With DFT (r2SCAN), we obtain for K2PdTe2 (space group Cmc2_1) an E_f of -0.9 eV per atom. Calculations on TiNb2Ge (space group Cmcm) with DFT (LDA) (remark: doubtful: it includes the strain energy of another functional's geometry) yield an E_f of -0.3 eV per atom. Calculations on MgZnCdHgTe4 (space group I-4) with SCAN+rVV10 yield an E_f of -0.5 eV per atom. Calculations on BaPd2Ag4 (space group I4/mmm) with hybrid DFT (HSE06) (remark: doubtful: it includes the strain energy of another functional's geometry) yield an E_f of -0.2 eV per atom. Calculations on La2Y4Sn3N2 (space group I-4m2) with SCAN (remark: doubtful: it includes the strain energy of another functional's geometry) yield an E_f of -1.2 eV per atom. Calculations on an isolated sheet of W2SnS5Te (space group Cm) (1-layer) with vdW-DF-C09 (remark: doubtful: it includes the strain energy of another functional's geometry) yield an E_f of -0.5 eV per atom. Calculations on Ca6Sc2Cu3Au5 (space group I4mm) with DFT (r2SCAN) yield an E_f of -0.5 eV per atom. With DFT (LDA), we obtain for CdZn2STeSe (space group I2_12_12_1) (remark: doubtful: it includes the strain energy of another functional's geometry) an E_f of -0.4 eV per atom. With r2SCAN+D3(BJ), we obtain for YMoN3 (space group Pmc21) an E_f of -1.1 eV per atom. Calculations on Zr6CuGaGe (space group P-6) with DFT-PBEsol yield an E_f of -0.4 eV per atom. Calculations on Cs4BeAs2 (space group R-3m) with DFT (r2SCAN) yield an E_f of -0.6 eV per atom. Calculations on SrBiO2Cl (space group P2_1/m) with TM (remark: doubtful: it includes the strain energy of another functional's geometry) yield an E_f of -2.1 eV per atom. With hybrid DFT (HSE06), we obtain for In4AlGaAs4Sb2 (space group C2/m) (remark: doubtful: it includes the strain energy of another functional's geometry) an E_f of -0.1 eV per atom. Calculations on WIrCo2 (space group Cmcm) with DFT-PBEsol yield an E_f of -0.2 eV per atom. With r2SCAN+rVV10, we obtain for ordered WTe1.75S0.25 (space group Pm) (remark: doubtful: it includes the strain energy of another functional's geometry) an E_f of -0.2 eV per atom. Calculations on Sc4CSe2S (space group I-4m2) with DFT-PBEsol yield an E_f of -1.5 eV per atom. Calculations on MgCuHfO4 (space group Imma) with hybrid DFT (HSE06) (remark: doubtful: it includes the strain energy of another functional's geometry) yield an E_f of -2.5 eV per atom. With PET-OMAD-S (machine-learned potential), we obtain for ordered Cu2ZnGeS2Te0.5Se1.5 (space group P1) an E_f of -0.4 eV per atom. With PET-MAD-S 1.6 (machine-learned potential), we obtain for PtAuSn4 (space group P4/mmm) an E_f of -0.2 eV per atom. With DFT (r2SCAN), we obtain for Ca4Mn5CuNi2As8 (space group Fmm2) an E_f of -0.6 eV per atom. Calculations on CsPdCl3 (space group Ibam) with r2SCAN+rVV10 (remark: doubtful: it includes the strain energy of another functional's geometry) yield an E_f of -1.4 eV per atom. With DFT-PBEsol, we obtain for SrIrZnSn (space group R3m) an E_f of -0.4 eV per atom. With PET-OMat-S (machine-learned potential), we obtain for Sc2Pt4Zn3 (space group C2/m) an E_f of -0.9 eV per atom. With hybrid DFT (HSE06), we obtain for ordered BeGeP0.5Sb0.5As (space group C2) an E_f of -0.2 eV per atom. Calculations on CaMgB8 (space group Pmn2_1) with DFT-PBEsol yield an E_f of -0.2 eV per atom. Calculations on LaPt4CuAlGa (space group P2/m) with OFR2 (remark: doubtful: it includes the strain energy of another functional's geometry) yield an E_f of -0.8 eV per atom. Calculations on YMoAs3 (space group P2_1/m) with DFT (r2SCAN) yield an E_f of -0.4 eV per atom. Calculations on V5GaAl2 (space group I4/mmm) with r2SCAN+SOC (remark: doubtful: it includes the strain energy of another functional's geometry) yield an E_f of -0.2 eV per atom. Calculations on Au6InSn3 (space group Cmc2_1) with DFT-PBEsol yield an E_f of -0.1 eV per atom. With hybrid DFT (HSE06), we obtain for SrVCoP2 (space group I-4m2) (remark: doubtful: it includes the strain energy of another functional's geometry) an E_f of -0.9 eV per atom. Calculations on Y2Sc4Sn3O2 (space group I4/mmm) with vdW-DF2 (remark: doubtful: it includes the strain energy of another functional's geometry) yield an E_f of -1.6 eV per atom. Calculations on ordered CaNbSn0.25Ge0.75 (space group Amm2) with hybrid DFT (HSE06) (remark: doubtful: it includes the strain energy of another functional's geometry) yield an E_f of -0.4 eV per atom.